First-principles data

At the r²SCAN+rVV10 level, BaEuMnS3 in Cmcm, #63 shows a Vzz at the Ba nucleus of -3.05 ×10²¹ V/m², a Ba-site field-gradient asymmetry parameter of 0.89, an absolute value of eQV_zz/h at the barium nucleus of 17.4 MHz, a maximum barium nuclear quadrupole resonance (NQR) frequency of 9.77 MHz, a Vzz at the Eu nucleus of 2.89 ×10²¹ V/m² and a Eu-site field-gradient asymmetry parameter of 0.21.

According to r²SCAN+U, TlCuZrF7 in Cmcm, #63 has a Vzz at the Tl nucleus of -8.89 ×10²¹ V/m², a Tl-site field-gradient asymmetry parameter of 0.17, a Vzz at the Cu nucleus of -27.0 ×10²¹ V/m², a Cu-site field-gradient asymmetry parameter of 0.44, an absolute value of eQV_zz/h at the copper nucleus of 144 MHz and a maximum copper nuclear quadrupole resonance (NQR) frequency of 74.0 MHz.

At the r²SCAN+rVV10 level, C4H8F4MoN2O4Zn in P3121 shows a Vzz at the Zn nucleus of 3.15 ×10²¹ V/m², a Zn-site field-gradient asymmetry parameter of 0.83, an absolute value of eQV_zz/h at the zinc nucleus of 9.31 MHz, a maximum zinc nuclear quadrupole resonance (NQR) frequency of 2.53 MHz, a Vzz at the Mo nucleus of 10.0 ×10²¹ V/m² and a Mo-site field-gradient asymmetry parameter of 0.99.

According to r²SCAN+U+rVV10, Rb3LiMn2Cl8 in P-3m1, #164 has a Vzz at the Li nucleus of -0.022 ×10²¹ V/m², a Li-site field-gradient asymmetry parameter of 0.00, an absolute value of eQV_zz/h at the lithium nucleus of 0.022 MHz, a maximum lithium nuclear quadrupole resonance (NQR) frequency of 0.011 MHz, a Vzz at the Mn nucleus of -3.67 ×10²¹ V/m² and a Mn-site field-gradient asymmetry parameter of 0.00.

According to DFT (r2SCAN), Zr6ZnBi in Pm-3, #200 has a Vzz at the Zr nucleus of 9.04 ×10²¹ V/m², a Zr-site field-gradient asymmetry parameter of 0.62, an absolute value of eQV_zz/h at the zirconium nucleus of 38.5 MHz, a maximum zirconium nuclear quadrupole resonance (NQR) frequency of 10.8 MHz, a Vzz at the Zn nucleus of 0.00 ×10²¹ V/m² and a Vzz at the Bi nucleus of 0.00 ×10²¹ V/m².

According to DFT (r2SCAN), KRh2As2 in I4/mmm, #139 has a Vzz at the K nucleus of -1.26 ×10²¹ V/m², a K-site field-gradient asymmetry parameter of 0.00, an absolute value of eQV_zz/h at the potassium nucleus of 1.84 MHz, a maximum potassium nuclear quadrupole resonance (NQR) frequency of 0.922 MHz, a Vzz at the Rh nucleus of 2.03 ×10²¹ V/m² and a Rh-site field-gradient asymmetry parameter of 0.00.

At the DFT (r2SCAN) level, Pd2ZnSi in Cmcm, #63 shows a Vzz at the Pd nucleus of -1.93 ×10²¹ V/m², a Pd-site field-gradient asymmetry parameter of 0.15, an absolute value of eQV_zz/h at the palladium nucleus of 30.8 MHz, a maximum palladium nuclear quadrupole resonance (NQR) frequency of 9.19 MHz, a Vzz at the Zn nucleus of 1.85 ×10²¹ V/m² and a Zn-site field-gradient asymmetry parameter of 0.94.

At the DFT (r2SCAN) level, Sc2InAl in Cmmm, #65 shows a Vzz at the Sc nucleus of 0.79 ×10²¹ V/m², a Sc-site field-gradient asymmetry parameter of 0.14, an absolute value of eQV_zz/h at the scandium nucleus of 4.18 MHz, a maximum scandium nuclear quadrupole resonance (NQR) frequency of 0.895 MHz, a Vzz at the In nucleus of -12.6 ×10²¹ V/m² and an In-site field-gradient asymmetry parameter of 0.21.